Simulation summary

Immm Sr2PdO3(001)/I4/mcm SrS2(112) interface | r2SCAN+rVV10 with HSE06 band edges | VBM of the film relative to the substrate: -0.749 eV | CBM of the film relative to the substrate: -1.09 eV
I-42m Cu2HgGeS4(110)/Pnma Ca2Si(011) interface | r2SCAN+rVV10 with HSE06 band edges | VBM of the film relative to the substrate: -0.700 eV | CBM of the film relative to the substrate: -0.294 eV
Pbcn MgTe2O5(110)/P63/mmc MoSe2(0001) interface | r2SCAN+rVV10 with HSE06 band edges | VBM of the film relative to the substrate: -0.608 eV | CBM of the film relative to the substrate: 1.26 eV
R-3 ZnGeO3(0001)/I4/mmm Sr4As2O(101) interface | r2SCAN+rVV10 with HSE06 band edges | VBM of the film relative to the substrate: -3.17 eV | CBM of the film relative to the substrate: -0.459 eV
Pm-3m SrTiO3(110)/P-43m Cu3NbSe4(110) interface, lattice match 2 | r2SCAN+rVV10 with HSE06 band edges | VBM of the film relative to the substrate: -1.99 eV | CBM of the film relative to the substrate: -0.805 eV
P21/c SrBiO3(011)/4H SiC(0001)A interface, lattice match 2 | r2SCAN+rVV10 with HSE06 band edges | VBM of the film relative to the substrate: 0.205 eV | CBM of the film relative to the substrate: -1.85 eV
Fm-3m Li2O(111) on Fm-3m HfO2(111) | r2SCAN+rVV10 with HSE06 band edges | VBM of the film relative to the substrate: 3.03 eV | CBM of the film relative to the substrate: 4.27 eV
R-3m KYS2(10-11)/I-42d CuGaS2(110) interface | r2SCAN+rVV10 with HSE06 band edges | VBM of the film relative to the substrate: -0.468 eV | CBM of the film relative to the substrate: 0.600 eV
R-3c InF3(10-14)/Ia-3 Dy2O3(110) interface | r2SCAN+rVV10 with HSE06 band edges (remark: 4f levels left out) | VBM of the film relative to the substrate: -2.89 eV | CBM of the film relative to the substrate: -1.95 eV
P63/mmc BN(0001)/R-3 Y6WO12(10-11) interface | r2SCAN+rVV10 with HSE06 band edges | VBM of the film relative to the substrate: 1.80 eV | CBM of the film relative to the substrate: 2.90 eV
P21/c Mg3P2O8(011)/P63/mmc MoSe2(0001) interface | r2SCAN+rVV10 with HSE06 band edges | VBM of the film relative to the substrate: -3.65 eV | CBM of the film relative to the substrate: 2.19 eV
Fm-3m PbS(100)/Fm-3m CaO(100) interface | r2SCAN+rVV10 with HSE06 band edges | VBM of the film relative to the substrate: 1.73 eV | CBM of the film relative to the substrate: -3.14 eV